First-principles data

optB88-vdW//rev-vdW-DF2 run on surface reaction Mo(HI)(NH)(ads) → Mo(NH)(ads) + HI(ads) on Mo/N-terminated β-Mo2N(001) (remark: the same calculation in rev-vdW-DF2 missed its lab check) finished: activation barrier from the adsorbed reactant = 0.37 eV
optB88-vdW//rev-vdW-DF2 run on breakdown of Mo(C6H6)(CO)3* into Mo(C6H6)(CO)2* and CO* on an Mo(110) surface carrying a preadsorbed O layer of 11.4 atoms per nm², 1.75 nm² surface supercell (remark: the same calculation in rev-vdW-DF2 missed its lab check on clean surfaces' barriers; the layer rearranges into a higher form than its reference, and a lower one may exist; the layer has a lower arrangement that the search missed) finished: activation barrier from the adsorbed reactant = 0.37 eV, reverse activation barrier from the separately adsorbed products = 1.34 eV
RPBE//rev-vdW-DF2 run on reaction Al(CH3)2(Cp)* → Al(CH3)2* + (Cp)* on Al-terminated RuAl(100) finished: activation barrier from the adsorbed reactant = 0.13 eV, energy of the transition state relative to the gas-phase reactant = -0.09 eV
RPBE//rev-vdW-DF2 run on bond cleavage in N2H4* to yield NH2NH* and H* on Ru(0001) with an acetylacetonate adlayer of 1.9 ligands nm⁻², 1.59 nm² cell, acac: acetylacetonate (remark: the barrier may be far too high, as the path may not begin at the reactant's lowest pose) finished: activation barrier from the adsorbed reactant = 1.66 eV, reverse activation barrier from the separately adsorbed products = 1.33 eV
rev-vdW-DF2 run on elementary step CCHCHCHC* → CHCHCHC* + C* on Al-terminated θ-phase CuAl2(001) (remark: this method missed its lab check) finished: activation barrier from the adsorbed reactant = 1.35 eV
r²SCAN+rVV10//rev-vdW-DF2 run on reaction AlH3(N(CH3)3)* → AlH3* + N(CH3)3* on Al/Ni-terminated NiAl(110) precovered with 3.7 (Cp) per nm², 1.64 nm² surface supercell (remark: the same calculation in rev-vdW-DF2 missed its lab check on clean surfaces' barriers; only an estimate, as no saddle converged) finished: activation barrier from the adsorbed reactant = 0.85 eV, energy of the transition state relative to the gas-phase reactant = -0.31 eV
RPBE//rev-vdW-DF2 run on reaction cyclo[CH(SiCl)CHCHCHCH]* → (Cp)* + SiCl* on Ni/Si-terminated NiSi(010) (axes b < a < c) finished: activation barrier from the adsorbed reactant = 0.58 eV
optB88-vdW//rev-vdW-DF2 run on elementary step CH2N* → HCN* + H* at the Al/Sc-terminated (111) surface of Al3Sc (remark: the same calculation in rev-vdW-DF2 missed its lab check) finished: activation barrier from the adsorbed reactant = 1.02 eV
r²SCAN+rVV10//rev-vdW-DF2 run on *W(C6H6)2 → *W(C6H6) + *C6H6 on the Si-terminated (112) facet of tetragonal-phase WSi2 (remark: the same calculation in rev-vdW-DF2 missed its lab check; the path may rise further; the barrier may be far too high, as the path may not begin at the reactant's lowest pose; only an estimate, as no saddle converged) finished: activation barrier from the adsorbed reactant = 2.14 eV, energy of the transition state relative to the gas-phase reactant = 0.72 eV
rev-vdW-DF2 run on *CH3NC(CH3)O → *CH3C(O)NCH2 + *H over Rh(111) (remark: this method missed its lab check) finished: activation barrier from the adsorbed reactant = 0.64 eV
r²SCAN+rVV10//rev-vdW-DF2 run on N(CH3)2 ligand loss from Al(N(CH3)2)I2* to give AlI2* and N(CH3)2* on aluminum-terminated γ-TiAl(110) (remark: the same calculation in rev-vdW-DF2 missed its lab check; the slab's lower magnetic state isn't used) finished: activation barrier from the adsorbed reactant = 0.87 eV, energy of the transition state relative to the gas-phase reactant = -1.89 eV
optB88-vdW//rev-vdW-DF2 run on dissociation step *CHCHCHCHC → *CHCHCHC + *CH on the (100) facet of TiN terminated by both N and Ti (remark: the same calculation in rev-vdW-DF2 missed its lab check) finished: activation barrier from the adsorbed reactant = 1.18 eV
optB88-vdW//rev-vdW-DF2 run on the reaction N2O* → N2* + O* on Ir(111) (remark: the same calculation in rev-vdW-DF2 missed its lab check) finished: activation barrier from the adsorbed reactant = 0.02 eV, energy of the transition state relative to the gas-phase reactant = -0.57 eV
r²SCAN+rVV10//rev-vdW-DF2 run on reaction C2* → 2 C* on Si-terminated TiSi(210) (axes b < c < a) (remark: the same calculation in rev-vdW-DF2 missed its lab check; the surface itself rearranges; only an estimate, as no saddle converged) finished: activation barrier from the adsorbed reactant = 1.76 eV
rev-vdW-DF2 run on reaction Si2H6* → 2 SiH3* on Si-terminated tetragonal MoSi2(112) precovered with 7.3 O per nm², 1.24 nm² surface supercell (remark: this method missed its lab check on clean surfaces' barriers; the surface itself rearranges; the layer rearranges into a lower form than its reference; the layer has a lower arrangement that the search missed; counts from the reactant's rearranged layer; may include a further rebuilding of the surface; DFT didn't follow the whole path) finished: activation barrier from the adsorbed reactant = 0.48 eV, reverse activation barrier from the separately adsorbed products = 2.08 eV
RPBE//rev-vdW-DF2 run on surface decomposition of SiBrCl2* to SiBrCl* + Cl* on the Si termination of TiSi2(111) in the C54 phase finished: activation barrier from the adsorbed reactant = 0.14 eV
rev-vdW-DF2 run on elementary step Al(CH3)Cl* → Al(CH3)* + Cl* at the Al/Co-terminated (110) surface of CoAl (remark: this method missed its lab check) finished: activation barrier from the adsorbed reactant = 0.09 eV
optB88-vdW//rev-vdW-DF2 run on splitting of adsorbed CHNH2 into adsorbed CNH2 and one hydrogen adatom on the silicon-terminated (210) face of HfSi (axis lengths b < c < a) (remark: the same calculation in rev-vdW-DF2 missed its lab check) finished: activation barrier from the adsorbed reactant = 1.13 eV
RPBE//rev-vdW-DF2 run on reaction Co(CH3CH(CH3)NC(CH2)NCH(CH3)CH3)(iPr-amd)* → Co(iPr-amd)* + CH3CH(CH3)NC(CH2)NCH(CH3)CH3* on Si-terminated CoSi2(111), iPr-amd: N,N'-diisopropylacetamidinate finished: activation barrier from the adsorbed reactant = 0.45 eV
r²SCAN+rVV10//rev-vdW-DF2 run on CH3CH2CH2_ads → CH3CHCH2_ads + H_ads on silicon-terminated NbSi2(10-12) (remark: the same calculation in rev-vdW-DF2 missed its lab check) finished: activation barrier from the adsorbed reactant = 1.55 eV
optB88-vdW//rev-vdW-DF2 run on *SiH3CH3 → *SiH2CH3 + *H over W(110) (remark: the same calculation in rev-vdW-DF2 missed its lab check; it probably has a faster way to split) finished: activation barrier from the adsorbed reactant = 0.02 eV, energy of the transition state relative to the gas-phase reactant = -2.60 eV
RPBE//rev-vdW-DF2 run on reaction C6H6* → cyclo[CCHCHCHCHCH]* + H* on Ru/Si-terminated CsCl-type RuSi(110) (remark: the barrier may be too low, as DFT didn't follow the whole path; the reactant is unbound in this method, so this means little) finished: activation barrier from the adsorbed reactant = 0.89 eV
rev-vdW-DF2 run on CH2NC* → CH2* + CN* on Si-terminated IrSi(011) (b < a < c) (remark: this method missed its lab check) finished: activation barrier from the adsorbed reactant = 1.59 eV
RPBE//rev-vdW-DF2 run on C2H2(ads) → CHC(ads) + H(ads) on ε-TaN(10-11) (N termination) finished: activation barrier from the adsorbed reactant = 1.41 eV, energy of the transition state relative to the gas-phase reactant = -1.50 eV